DFT results

Formula & System & Theory & Remark & Result \\
\hline
Al substituting for Ni at the coincidence interface of NiAl(110) with Ta-terminated WC-type TaN(0001) & one antisite atom per 1.51 nm², matched at 13:20 surface cells, rotated by 16.1°, TaN strained by 1.5% and -0.6% & PBEsol & the same calculation in r2SCAN missed its lab check; an idealized interface, with no sites tried inside the TaN; the conductor would break within itself first & work-of-separation change per antisite atom, Rice–Wang, TaN fracture surface (embrittling if negative) 0.10 eV \\
Al in place of an interfacial Ni atom in the NiAl(110)/Ru(0001) coincidence cell & one antisite atom per 0.93 nm², matched at 8:15 surface cells, rotated by 30°, Ru strained by -0.2% and -2.2% & RPBE & the same calculation in r2SCAN missed its lab check; an idealized interface, with no sites tried inside the Ru; the conductor would break within itself first & work-of-separation change per antisite atom, Rice–Wang, NiAl fracture surface (embrittling if negative) 0.32 eV \\
Cu on the Al sublattice at the metastable structure of the Σ5 (310)[001] symmetric tilt boundary in θ-CuAl$_{2}$ & one antisite atom per 0.91 nm² & r2SCAN & not checked against measurements & segregation energy at the free surface minus that at the interface per antisite atom (both negative if bound), for the most stable site on either fracture surface 0.34 eV; ΔW$_{sep}$, antisite at its most stable fracture-surface site (either surface), per unit area 0.06 J/m^2; antisite segregation energy to the free surface relative to a substitutional site in bulk CuAl$_{2}$, most stable site on either fracture surface (negative if bound) -0.41 eV \\
Si replacing Ni at the (101) twin boundary in NiSi with the MnP structure & one antisite atom per 1.01 nm² & RPBE & not checked against measurements; the fracture surfaces are metastable & ΔW$_{sep}$ per antisite atom (Rice-Wang, negative for embrittlement), antisite atom at its as-cleaved position -0.69 eV \\
Al substituting for Sc at the coincidence interface of Al3Sc(111) with Ti-terminated TiN(111) & one antisite atom per 0.87 nm², matched at 1:4 surface cells, rotated by 0°, TiN strained by -3.4% and -3.4% & r2SCAN & this method missed its lab check; an idealized interface, with no sites tried inside the TiN; the conductor would break within itself first & work-of-separation change per antisite atom, Rice–Wang, Al$_{3}$Sc fracture surface (embrittling if negative) 0.71 eV; ΔW$_{sep}$/A, antisite atom on the Al$_{3}$Sc fracture surface 0.13 J/m^2 \\
substitutional Ti on Si sites at the (113) twin boundary of C54-TiSi$_{2}$ & one antisite atom per 0.72 nm², with a the shortest axis and c the longest & RPBE & not checked against measurements; the fracture surfaces are metastable & segregation energy at the free surface minus that at the interface per antisite atom (both negative if bound), for the most stable site on either fracture surface -0.25 eV \\
Co on the Al site at the coincidence interface between CoAl(110) and Si-terminated 3C-SiC(111) & one antisite atom per 0.90 nm², matched at 8:11 surface cells, rotated by 12.4°, SiC strained by 3.1% and -3.3% & PBEsol & the same calculation in r2SCAN missed its lab check; an idealized interface, with no sites tried inside the SiC; the host has moments that may be an artifact; the interface was relaxed in a higher electronic state; includes a transfer of charge that parted faces wouldn't have & work-of-separation change per antisite atom, Rice–Wang, SiC fracture surface (embrittling if negative) 2.56 eV \\
Si-site Ni at the Σ11 symmetric tilt grain boundary with (113) boundary plane and [1$\bar{1}$0] tilt axis in fluorite NiSi$_{2}$ & one antisite atom per 0.72 nm² & r2SCAN & not checked against measurements & segregation energy at the free surface minus that at the interface per antisite atom (both negative if bound), for the most stable site on either fracture surface 0.67 eV; ΔW$_{sep}$, antisite at its most stable fracture-surface site (either surface), per unit area 0.15 J/m^2; antisite segregation energy to the free surface relative to a substitutional site in bulk NiSi$_{2}$, most stable site on either fracture surface (negative if bound) 0.92 eV \\
Cu substituting for Al at the coincidence interface of Al-terminated θ-CuAl2(001) with Ti(0001) & one antisite atom per 1.08 nm², matched at 3:15 surface cells, rotated by 15°, Ti strained by 0.1% and -3.6% & RPBE & the same calculation in r2SCAN missed its lab check; an idealized interface, with no sites tried inside the Ti; the partner has distorted; the interface was relaxed in a higher electronic state; the conductor would break within itself first & work-of-separation change per antisite atom, Rice–Wang, CuAl$_{2}$ fracture surface (embrittling if negative) 0.07 eV \\
Mo substituting for Si at the coincidence interface of tetragonal MoSi2(110) with bcc Ta(110) & one antisite atom per 1.06 nm², matched at 3:7 surface cells, rotated by 24.7°, Ta strained by 1.4% and -3.1% & PBEsol & the same calculation in r2SCAN missed its lab check; an idealized interface, with no sites tried inside the Ta; the conductor would break within itself first & antisite-induced change in work of separation (Rice–Wang, per atom, antisite on the Ta fracture surface, negative if embrittling) 1.28 eV \\
aluminum atom in place of scandium at the Σ5 [001](210) symmetric tilt grain boundary in L12 Al$_{3}$Sc & one antisite atom per 1.12 nm² & r2SCAN & not checked against measurements & segregation energy at the free surface minus that at the interface per antisite atom (both negative if bound), for the most stable site on either fracture surface -0.41 eV; ΔW$_{sep}$, antisite at its most stable fracture-surface site (either surface), per unit area -0.06 J/m^2; antisite segregation energy to the free surface relative to a substitutional site in bulk Al$_{3}$Sc, most stable site on either fracture surface (negative if bound) -0.85 eV \\
Sc substituting for Al at the metastable form of the coincidence interface of Al3Sc(111) with N-terminated wurtzite AlN(000-1) & one antisite atom per 1.16 nm², matched at 4:13 surface cells, rotated by 13.9°, AlN strained by 3.2% and 3.2% & r2SCAN & this method missed its lab check; an idealized interface, with no sites tried inside the AlN; the clean interface may be only metastable; the fracture surfaces are metastable; a lower, rearranged form isn't counted; the conductor would break within itself first; includes a transfer of charge that parted faces wouldn't have & work-of-separation change per antisite atom, Rice–Wang, AlN fracture surface (embrittling if negative) -2.79 eV; ΔW$_{sep}$/A, antisite atom on the AlN fracture surface -0.39 J/m^2 \\
Si substituting for Co at the coincidence interface of Si-terminated CoSi2(111) with N-terminated WC-type TaN(0001) & one antisite atom per 0.86 nm², matched at 7:12 surface cells, rotated by 10.9°, TaN strained by -2.2% and -2.2% & RPBE & the same calculation in r2SCAN missed its lab check; an idealized interface, with no sites tried inside the TaN; a lower structure may exist; the clean interface may be only metastable; the conductor would break within itself first; the fracture surfaces are metastable & work-of-separation change per antisite atom, Rice–Wang, CoSi$_{2}$ fracture surface (embrittling if negative) -0.27 eV \\
Al_Ni substitutional defect at the Σ9 (221)[1$\bar{1}$0] symmetric tilt GB in NiAl (CsCl type) & one antisite atom per 0.74 nm² & RPBE & not checked against measurements; the cut leaves faces that lie above the crystal's plain ones & segregation energy at the free surface minus that at the interface per antisite atom (both negative if bound), for the most stable site on either fracture surface -0.75 eV \\
Ni substituting for Si at the metastable form of the coincidence interface of Si-terminated NiSi2(111) with N-terminated TiN(111) & one antisite atom per 0.88 nm², matched at 7:12 surface cells, rotated by 10.9°, TiN strained by -2.8% and -2.8% & PBEsol & the same calculation in r2SCAN missed its lab check; an idealized interface, with no sites tried inside the TiN; the clean interface may be only metastable; the conductor would break within itself first; the fracture surfaces are metastable & work-of-separation change per antisite atom, Rice–Wang, NiSi$_{2}$ fracture surface (embrittling if negative) -0.41 eV \\
Al substituting for Rh at the Σ3 (111)[1$\bar{1}$0] symmetric tilt grain boundary in RhAl with the CsCl structure & one antisite atom per 0.61 nm² & RPBE & not checked against measurements; the fracture surfaces are metastable & segregation energy at the free surface minus that at the interface per antisite atom (both negative if bound), for the most stable site on either fracture surface -0.77 eV \\
Si substituting for Mo at the coincidence interface of tetragonal MoSi2(110) with TiN(001) & one antisite atom per 1.06 nm², matched at 6:12 surface cells, rotated by 1.7°, TiN strained by 2.7% and -3.8% & RPBE & the same calculation in r2SCAN missed its lab check; an idealized interface, with no sites tried inside the TiN & work-of-separation change per antisite atom, Rice–Wang, TiN fracture surface (embrittling if negative) 0.35 eV \\
Ru occupying Al sites at the coincidence-lattice interface of RuAl(110) against Ta-terminated TaN(0001) (WC structure) & one antisite atom per 1.51 nm², matched at 6:10 surface cells, rotated by 24.7°, TaN strained by 1.6% and -0.5% & RPBE & the same calculation in r2SCAN missed its lab check; an idealized interface, with no sites tried inside the TaN; the conductor would break within itself first & work-of-separation change per antisite atom, Rice–Wang, TaN fracture surface (embrittling if negative) 1.37 eV \\
Si substituting for Co at the coincidence interface of B20 CoSi(001) with N-terminated TiN(111) & one antisite atom per 1.15 nm², matched at 6:15 surface cells, rotated by 0°, TiN strained by 1.5% and -2.4% & RPBE & the same calculation in r2SCAN missed its lab check; an idealized interface, with no sites tried inside the TiN; the host has moments that may be an artifact; the interface was relaxed in a higher electronic state & work-of-separation change per antisite atom, Rice–Wang, CoSi fracture surface (embrittling if negative) 0.45 eV \\
Si substituting for Mo at the coincidence interface of tetragonal MoSi2(110) with N-terminated wurtzite AlN(000-1) & one antisite atom per 0.71 nm², matched at 4:9 surface cells, rotated by 0.1°, AlN strained by -2.8% and -3.1% & r2SCAN & this method missed its lab check; an idealized interface, with no sites tried inside the AlN; the conductor would break within itself first; the fracture surfaces are metastable & work-of-separation change per antisite atom, Rice–Wang, MoSi$_{2}$ fracture surface (embrittling if negative) -1.97 eV; ΔW$_{sep}$/A, antisite atom on the MoSi$_{2}$ fracture surface -0.45 J/m^2 \\
Si substituting for Co at the Σ11 (113)[1-10] symmetric tilt grain boundary in fluorite CoSi2 & one antisite atom per 0.94 nm² & r2SCAN & not checked against measurements; the host has moments that may be an artifact; the fracture surfaces are metastable & segregation energy at the free surface minus that at the interface per antisite atom (both negative if bound), for the most stable site on either fracture surface -1.97 eV; ΔW$_{sep}$, antisite at its most stable fracture-surface site (either surface), per unit area -0.34 J/m^2; antisite segregation energy to the free surface relative to a substitutional site in bulk CoSi$_{2}$, most stable site on either fracture surface (negative if bound) -1.85 eV \\
Al substituting for Sc at the coincidence interface of Al3Sc(111) with Si-terminated 3C-SiC(111) & one antisite atom per 1.16 nm², matched at 4:13 surface cells, rotated by 13.9°, SiC strained by 4.1% and 4.1% & RPBE & the same calculation in r2SCAN missed its lab check; an idealized interface, with no sites tried inside the SiC; the conductor would break within itself first; includes a transfer of charge that parted faces wouldn't have & work-of-separation change per antisite atom, Rice–Wang, SiC fracture surface (embrittling if negative) -0.24 eV \\
Ti substituting for Si at the metastable form of the coincidence interface of C54 TiSi2(001) with N-terminated wurtzite AlN(000-1) & one antisite atom per 0.79 nm², matched at 4:9 surface cells, rotated by 0.1°, AlN strained by 2.5% and 1.9%, with a the shortest axis and c the longest & RPBE & the same calculation in r2SCAN missed its lab check; an idealized interface, with no sites tried inside the AlN; the clean interface may be only metastable; the fracture surfaces are metastable; the conductor would break within itself first & work-of-separation change per antisite atom, Rice–Wang, TiSi$_{2}$ fracture surface (embrittling if negative) 0.42 eV \\
Al substituting for Ru at the Σ3 (111)[1$\bar{1}$0] symmetric tilt grain boundary in RuAl with the CsCl structure & one antisite atom per 0.62 nm² & PBEsol & not checked against measurements; the fracture surfaces are metastable & segregation energy at the free surface minus that at the interface per antisite atom (both negative if bound), for the most stable site on either fracture surface -2.16 eV \\
Co substituting for Si at the coincidence interface of B20 CoSi(001) with Ti(0001) & one antisite atom per 1.15 nm², matched at 6:15 surface cells, rotated by 0°, Ti strained by 3.4% and -0.5% & RPBE & the same calculation in r2SCAN missed its lab check; an idealized interface, with no sites tried inside the Ti; the partner has distorted; a lower structure may exist; the interface was relaxed in a higher electronic state; the conductor would break within itself first & work-of-separation change per antisite atom, Rice–Wang, CoSi fracture surface (embrittling if negative) 0.27 eV \\
Ir substituting for Al at the Σ3 (112)[1$\bar{1}$0] symmetric tilt grain boundary in IrAl with the CsCl structure & one antisite atom per 0.88 nm² & r2SCAN & not checked against measurements & segregation energy at the free surface minus that at the interface per antisite atom (both negative if bound), for the most stable site on either fracture surface 0.57 eV; ΔW$_{sep}$, antisite at its most stable fracture-surface site (either surface), per unit area 0.10 J/m^2; antisite segregation energy to the free surface relative to a substitutional site in bulk IrAl, most stable site on either fracture surface (negative if bound) -1.12 eV \\
Si substituting for Co at the coincidence interface of Si-terminated CoSi2(111) with bcc Ta(110) & one antisite atom per 1.22 nm², matched at 5:8 surface cells, rotated by 24.7°, Ta strained by 0.5% and -1.5% & r2SCAN & this method missed its lab check; an idealized interface, with no sites tried inside the Ta; the conductor would break within itself first & antisite-induced change in work of separation (Rice–Wang, per atom, antisite on the Ta fracture surface, negative if embrittling) -1.03 eV; change in the work of separation per area (antisite atom on the Ta fracture surface) -0.13 J/m² \\
Si substituting for Mo at the coincidence interface of tetragonal MoSi2(110) with two sheets of graphene & one antisite atom per 0.71 nm², matched at 4:13 surface cells, rotated by 13.9°, graphene strained by 2.1% and 1.8% & r2SCAN+rVV10 & the same calculation in r2SCAN missed its lab check; an idealized interface, with no sites tried inside the graphene & work-of-separation change per antisite atom, Rice–Wang, MoSi$_{2}$ fracture surface (embrittling if negative) -0.19 eV; ΔW$_{sep}$/A, antisite atom on the MoSi$_{2}$ fracture surface -0.04 J/m^2 \\
Mo substituting for Si at the coincidence interface of tetragonal MoSi2(110) with Ru(0001) & one antisite atom per 1.24 nm², matched at 7:19 surface cells, rotated by 4.2°, Ru strained by 1.6% and 1.3% & PBEsol & the same calculation in r2SCAN missed its lab check; an idealized interface, with no sites tried inside the Ru; the conductor would break within itself first & work-of-separation change per antisite atom, Rice–Wang, MoSi$_{2}$ fracture surface (embrittling if negative) -0.16 eV \\
W substituting for Si at the coincidence interface of tetragonal WSi2(110) with Si-terminated 3C-SiC(111) & one antisite atom per 0.71 nm², matched at 4:9 surface cells, rotated by 0.2°, SiC strained by -1.7% and -2.5% & r2SCAN & this method missed its lab check; an idealized interface, with no sites tried inside the SiC; includes a transfer of charge that parted faces wouldn't have & work-of-separation change per antisite atom, Rice–Wang, SiC fracture surface (embrittling if negative) 2.94 eV; ΔW$_{sep}$/A, antisite atom on the SiC fracture surface 0.66 J/m^2 \\
Al in place of an interfacial Ru atom in the RuAl(110)/Ti(0001) coincidence cell & one antisite atom per 1.26 nm², matched at 10:18 surface cells, rotated by 5.3°, Ti strained by -2.2% and -4.2% & RPBE & the same calculation in r2SCAN missed its lab check; an idealized interface, with no sites tried inside the Ti; a lower structure may exist; a lower, rearranged form isn't counted; the conductor would break within itself first & work-of-separation change per antisite atom, Rice–Wang, RuAl fracture surface (embrittling if negative) -1.17 eV \\
Si substituting for Co at the coincidence interface of Si-terminated CoSi2(111) with N-terminated wurtzite AlN(000-1) & one antisite atom per 1.10 nm², matched at 9:13 surface cells, rotated by 13.9°, AlN strained by 0.7% and 0.7% & PBEsol & the same calculation in r2SCAN missed its lab check; an idealized interface, with no sites tried inside the AlN; the conductor would break within itself first & work-of-separation change per antisite atom, Rice–Wang, CoSi$_{2}$ fracture surface (embrittling if negative) -0.78 eV \\